Simulation summary

r2SCAN+rVV10 predicts that CsTlTe [P3m1] has a heat of formation of -0.78 eV/atom.